First-principles data

Si, Auᵢ defect, charge +1 by r2SCAN (remark: rough, as an atom is too loosely held to be harmonic) → Au–Si bond-stretching force constant (6 nearest Si neighbours) 5.9 eV/Å²